Calculations on Ba2HfO4 in I4/mmm, No. 139 with r2SCAN yield a crystallographic density Dx of 7.34 g cm⁻³, an E_hull (compound itself excluded from the hull) of -10 meV per atom and an E_coh of 6.54 eV/atom. Calculations on CsK2P in P6_3mc, No. 186 with r2SCAN yield a crystallographic density Dx of 2.60 g cm⁻³, an E_hull (compound itself excluded from the hull) of 20 meV per atom and an E_coh of 1.76 eV/atom. With r2SCAN+U+rVV10, we obtain for KMn2O3(OH) in P-1, No. 2 a crystallographic density Dx of 4.04 g cm⁻³ and an E_hull (compound itself excluded from the hull) of 40 meV per atom. Calculations on RbY2SbS5 in P21/m with r2SCAN+rVV10 yield a crystallographic density Dx of 3.55 g cm⁻³ and an E_coh of 4.77 eV/atom.